Formula	Space group	Case	Theory	Remark	Result
zinc-blende silicon carbide	-	pair made of a B dopant on a C site and a P dopant on a Si site, 3C polytype, charge +1, spin 1/2, about Cs symmetry, nucleus: Si with 3 C at 1.87 to 1.90 Å and 1 B at 2.01 Å, 2.01 Å from the atom with the most spin, mean of 2 alike	HSE06 hybrid DFT	probably depends on the cell's size	net spin on the atom (in its Voronoi cell) 0.070 electrons; net s spin on the atom (in its PAW sphere) 0.002 electrons; net p spin on the atom (in its PAW sphere) 0.039 electrons; net d spin on the atom (in its PAW sphere) 0.012 electrons
germanium	-	substitutional Pt impurity, at the measured lattice, charge +1, spin 1/2, about C3v symmetry, nucleus: Ge with 4 Ge at 2.45 Å, 7.97 Å from the atom with the most spin, mean of 3 alike	DD-PBE0 on HSE06 geometries	sensitive to the k-mesh	net spin on the atom (in its Voronoi cell) 0.013 electrons
silicon	-	pair made of a substitutional C impurity and a substitutional In impurity, charge 0, spin 1/2, about Cs symmetry, nucleus: Si with 4 Si at 2.34 to 2.36 Å, 2.34 Å from the atom with the most spin, mean of 2 alike	DD-PBE0 on HSE06 geometries	the cell is far too small for this state	net spin on the atom (in its Voronoi cell) 0.024 electrons
monoclinic hafnia	-	pair made of a S dopant on an O site and a H interstitial defect, charge 0, spin 1/2, on the O site with 3 Hf at a mean 2.08 Å, about C1 symmetry, nucleus: Hf with 6 O at 2.05 to 2.26 Å, 1 H at 2.36 Å and 1 S at 2.57 Å, 2.36 Å from the atom with the most spin	DD-PBE0 on HSE06 geometries	this charge is never the stable one	net spin on the atom (in its Voronoi cell) 0.000 electrons
zinc-blende GaAs	F-43m	Be on Ga's site next to a vacancy of As, charge -1, spin 1/2, about Cs symmetry, nucleus: Ga with 3 As at 2.49 Å, with the most spin	DD-PBE0 on HSE06 geometries	this charge is never the stable one	net spin on the atom (in its Voronoi cell) 0.369 electrons
aluminum nitride	-	pair made of a Hf dopant on an Al site and a Mg dopant on an Al site, charge +1, spin 1/2, about Cs symmetry, nucleus: Hf with 5 N at 2.01 to 2.92 Å, part of the defect, 5.03 Å from the atom with the most spin	r²SCAN on HSE06 geometries	-	net spin on the atom (in its Voronoi cell) 0.002 electrons
zinc-blende GaP	F-43m	Ga on P's site, charge 0, spin 1, about C3v symmetry, nucleus: P with 4 Ga at 2.36 Å, 7.72 Å from the atom with the most spin, mean of 6 alike	r²SCAN on HSE06 geometries	the ground state is unsure	net spin on the atom (in its Voronoi cell) 0.019 electrons
hexagonal La2O3	P-3m1	Hf on La's site next to N on O's site, charge +1, spin 1/2, on the O site with 6 La at a mean 2.73 Å, about C1 symmetry, nucleus: La with 7 O at 2.35 to 2.85 Å, 4.83 Å from the atom with the most spin	r²SCAN on HSE06 geometries	this charge is never the stable one	net spin on the atom (in its Voronoi cell) 0.002 electrons
HZO	Pc	pair made of a W dopant on a Hf site and an Y dopant on a Zr site, polar orthorhombic phase, Hf and Zr in alternate (001) planes, charge -1, spin 1, about C1 symmetry, nucleus: Hf with 7 O at 2.05 to 2.24 Å, 3.52 Å from the atom with the most spin	r²SCAN on HSE06 geometries	-	net spin on the atom (in its Voronoi cell) 0.004 electrons
α-quartz silicon dioxide	-	pair made of a Ga dopant on a Si site and a K interstitial defect, charge +1, spin 1/2, about C1 symmetry, nucleus: Si with 4 O at 1.59 to 1.63 Å, 3.89 Å from the atom with the most spin	HSE06 hybrid DFT	HSE06, which gave the structure, may spread the hole too far	net spin on the atom (in its Voronoi cell) 0.001 electrons; net d spin on the atom (in its PAW sphere) 0.001 electrons
tetragonal rutile stannic oxide	-	pair made of a Ga dopant on a Sn site and a H interstitial defect, charge +1, spin 1/2, about C1 symmetry, nucleus: Sn with 6 O at 2.06 to 2.08 Å, 4.67 Å from the atom with the most spin	DD-PBE0 on HSE06 geometries	-	net spin on the atom (in its Voronoi cell) -0.001 electrons
magnesia	-	Au dopant on a Mg site, charge +1, spin 1, about Oh symmetry, nucleus: Au with 6 O at 2.17 Å, part of the defect and with the most spin	PBEsol on HSE06 geometries	-	net spin on the atom (in its Voronoi cell) 0.850 electrons
monoclinic zirconium dioxide	-	Pt dopant on a Zr site, charge +1, spin 1/2, about C1 symmetry, nucleus: Zr with 7 O at 2.04 to 2.34 Å, 2.34 Å from the atom with the most spin	HSE06 hybrid DFT	-	net spin on the atom (in its Voronoi cell) -0.007 electrons; net s spin on the atom (in its PAW sphere) -0.001 electrons; net d spin on the atom (in its PAW sphere) -0.005 electrons
HfSiO4	I41/amd	B on Si's site next to P on Si's site, charge -1, spin 1/2, about C1 symmetry, nucleus: Si with 4 O at 1.62 to 1.63 Å, 5.49 Å from the atom with the most spin	r²SCAN on HSE06 geometries	this charge is never the stable one	net spin on the atom (in its Voronoi cell) 0.001 electrons